PBEsol run on TlLi2BiCl6 (space group R-3, #148) finished: calculated band gap = 3.17 eV
LDA run on Pb2Sn2HgS5 (space group Cm, #8), 38% unlike-species pairs, Cm ordering (remark: doubtful: it includes the strain energy of another functional's geometry) finished: energy relative to the Cm order with 14% unlike pairs = 0.425 meV/atom
HSE06 run on NaCuIn2Se4 (space group Aem2) finished: median energy of the optical transitions = 4.777 eV
r²SCAN run on PdAl3Bi3 (space group I4mm), on the lattice of PdIn3Bi3 (remark: doubtful: a control may not isolate what it is meant to, or may not be quite as described) finished: density of states within about 0.2 eV of the Fermi level = 0.530 states/eV per atom
vdW-DF-C09 run on Pd3NiSn2Sb6 (space group R-3, #148), +1.5% equibiaxial strain in (10-10), other strain components zero finished: density of states within about 0.4 eV of the Fermi level = 0.445 states/eV per atom
HSE06+BSE run on wolframite-type gallium tantalate, (010) biaxial strain, ε = -1% (remark: doubtful: the k-points may have missed a band edge, or a crossing of bands) finished: binding energy of the lowest direct exciton = 0.568 eV
OFR2 run on NiAs-type zirconium monotelluride (space group P6_3/mmc, #194) finished: density of states within about 0.2 eV of the Fermi level = 0.386 states/eV per atom
PET-OMat-S (machine-learned potential) run on Ru3Ni2Al5 (space group P2/m, #10) finished: volume = 13.0 Å³/atom
PBEsol+D3(BJ) run on C6H17SbN2O5 (space group P-1, #2) (remark: doubtful: it includes the strain energy of another functional's geometry) finished: formation energy = -0.49 eV/atom
MS-B86bl run on CaCdNb4O12 (space group C2/m), -1.5% uniaxial strain along [010], other dimensions held finished: calculated band gap = 3.58 eV
r²SCAN run on Hf3GeO (space group Cmcm, #63) (remark: doubtful: two programs disagree under PBEsol) finished: extinction coefficient at 589 nm = 2.790, extinction coefficient at 193 nm = 1.836
HISS run on Sc3Rh2Pt (space group P4/mmm, #123), (001) biaxial strain, ε = -3% finished: calculated band gap = 0.00 eV
PBEsol run on Hf2Ni3CuGa2 (space group P3m1) finished: volume = 14.1 Å³/atom
PET-OMat-S (machine-learned potential) run on Nb2Co2GeSi (space group Pmc2_1, #26) finished: volume = 13.9 Å³/atom
HSE06 run on Zr4N2SbS (space group P-6m2, #187) finished: density of states within about 0.2 eV of the Fermi level = 0.269 states/eV per atom
PBEsol run on NaB6C (space group Amm2, #38), (001) biaxial strain, ε = +2% finished: energy relative to the unstrained cell = 8.566 meV/atom, mean in-plane stress, positive in tension = 8.449 GPa